First-principles data

When melonite (NiTe₂) (cell and coordinates from the r²SCAN meta-GGA) is calculated with r2SCAN + Boltzmann transport with a constant relaxation time (remark: this method missed its lab check on Hall coefficients for a constant mean free path; without dispersion, so weakly bound layers or chains may lie too far apart; a component's sign depends on the scattering that is assumed), the ordinary low-field Hall coefficient R_H for B ∥ a at 295 K (negative for electrons) is -1.12 ×10⁻¹⁰ m³/C, the R_H (ordinary, B → 0, B ∥ c, T = 295 K, negative if electron-like) is -2.05 ×10⁻¹⁰ m³/C and the directional mean of the ordinary Hall coefficient for ω_cτ ≪ 1 at 295 K (R_H < 0 for electrons) is -1.43 ×10⁻¹⁰ m³/C.
When hexagonal Ba₅Ga₅Pb (P6̄m2, no. 187) (cell and coordinates from the r²SCAN meta-GGA) is calculated with r2SCAN + Boltzmann transport with a constant relaxation time (remark: this method missed its lab check on Hall coefficients for a constant mean free path; may not be converged), the ordinary low-field Hall coefficient R_H for B ∥ a at 295 K (negative for electrons) is 8.69 ×10⁻¹⁰ m³/C, the R_H (ordinary, B → 0, B ∥ c, T = 295 K, negative if electron-like) is -9.14 ×10⁻¹⁰ m³/C and the directional mean of the ordinary Hall coefficient for ω_cτ ≪ 1 at 295 K (R_H < 0 for electrons) is 2.74 ×10⁻¹⁰ m³/C.
When cubic CaCu₄In (F4̄3m, no. 216) (cell and coordinates from the r²SCAN meta-GGA) is calculated with LAK + Boltzmann transport with a constant relaxation time (remark: the same calculation in r2SCAN missed its lab check on Hall coefficients for a constant mean free path; the mean Hall coefficient's sign depends on the scattering that is assumed), the normal Hall coefficient at 295 K (low field, negative for n-type conduction) is 0.061 ×10⁻¹⁰ m³/C.
When Heusler AlCu₂Ti is calculated with PBEsol + Boltzmann transport with electron-phonon scattering (remark: the same calculation in r2SCAN missed its lab check on Hall coefficients for a constant mean free path), the normal Hall coefficient at 295 K (low field, negative for n-type conduction) is -2.06 ×10⁻¹⁰ m³/C and the phonon-limited μ_H(295 K) is 13 cm2/V·s.
We ran LAK + Boltzmann transport with a constant mean free path on 1T-CS₂Ta₂ (P3̄m1, no. 164) (cell and coordinates from the r²SCAN meta-GGA) (remark: the same calculation in r2SCAN missed its lab check; without dispersion, so weakly bound layers or chains may lie too far apart; the mean Hall coefficient's sign depends on the scattering that is assumed; so anisotropic that a polycrystal's value can lie far from the mean; numerically unsure, as it hardly conducts in one direction) and found that its ordinary low-field Hall coefficient R_H for B ∥ a at 295 K (negative for electrons) is -3.18 ×10⁻¹⁰ m³/C, its R_H (ordinary, B → 0, B ∥ c, T = 295 K, negative if electron-like) is -1.96 ×10⁻¹⁰ m³/C and its directional mean of the ordinary Hall coefficient for ω_cτ ≪ 1 at 295 K (R_H < 0 for electrons) is -2.77 ×10⁻¹⁰ m³/C.
We ran LAK + Boltzmann transport with a constant relaxation time on orthorhombic B₄Rh₅Sr₂ (Fmmm, no. 69) (relaxed using the r2SCAN functional, a the shortest axis and c the longest) (remark: the same calculation in r2SCAN missed its lab check on Hall coefficients for a constant mean free path) and found that its ordinary low-field Hall coefficient R_H for B ∥ a at 295 K (negative for electrons) is 3.48 ×10⁻¹⁰ m³/C, its initial slope dρ_H/dB of the ordinary Hall resistivity for B ∥ b at 295 K (negative if electron-like) is 7.02 ×10⁻¹⁰ m³/C, its R_H (ordinary, B → 0, B ∥ c, T = 295 K, negative if electron-like) is 7.39 ×10⁻¹⁰ m³/C and its directional mean of the ordinary Hall coefficient for ω_cτ ≪ 1 at 295 K (R_H < 0 for electrons) is 5.97 ×10⁻¹⁰ m³/C.
When hexagonal GeHfOs (P6̄2m, no. 189) (cell and coordinates from the r²SCAN meta-GGA) is calculated with r2SCAN+SOC + Boltzmann transport with a constant mean free path (remark: the same calculation in r2SCAN missed its lab check; a component's sign depends on the scattering that is assumed; so anisotropic that a polycrystal's value can lie far from the mean), the ordinary low-field Hall coefficient R_H for B ∥ a at 295 K (negative for electrons) is -1.48 ×10⁻¹⁰ m³/C, the R_H (ordinary, B → 0, B ∥ c, T = 295 K, negative if electron-like) is -14.2 ×10⁻¹⁰ m³/C and the directional mean of the ordinary Hall coefficient for ω_cτ ≪ 1 at 295 K (R_H < 0 for electrons) is -5.73 ×10⁻¹⁰ m³/C.
When Y4PdGa12 (Im-3m) (r2SCAN structure) is calculated with r2SCAN+SOC + Boltzmann transport with a constant mean free path (remark: the same calculation in r2SCAN missed its lab check), the normal Hall coefficient at 295 K (low field, negative for n-type conduction) is 8.06 ×10⁻¹⁰ m³/C.